DFT results

YCu4Ga (Cmmm); r²SCAN; density of states within about 0.4 eV of the Fermi level 0.456 states/eV per atom
WCr3Al2C2 (P3m1), (11-20) surface, 4.3 Å film; PBEsol; mean distance to the nearest neighbour 2.074 Å; distance between the film's outermost nuclei 3.111 Å; shortest distance between two atoms 1.846 Å
SrPd2Ga (P6_3/mmc), (10-10) slab, slab thickness = 3.8 Å; HSEsol (remark: doubtful: it includes the strain energy of another functional's geometry); surface energy 1.32 J/m²
HfTaTi2Se8 (Cm), sheet, 1 ML; rVV10; calculated band gap 0.00 eV
Hf2AgZn2 (P4/mbm), (100) slab, slab thickness = 10.0 Å; optB88-vdW; density of states within about 0.2 eV of the Fermi level 0.880 states/eV per atom
Ti4SnC2P (P-6m2), Sc substituting for Ti (site 2 of 2), 1 in 16; r²SCAN+SOC; density of states within about 0.4 eV of the Fermi level 0.380 states/eV per atom
Ba2CuGa3Ge4 (C222), Zn substituting for Ga (4-fold site), 1 in 9; r²SCAN; density of states within about 0.4 eV of the Fermi level 0.264 states/eV per atom
ScTaRuIr (F-43m), neutral Ru on the Sc site, 32-atom cell, chemical potentials of the pure elements; OFR2; formation energy 1.57 eV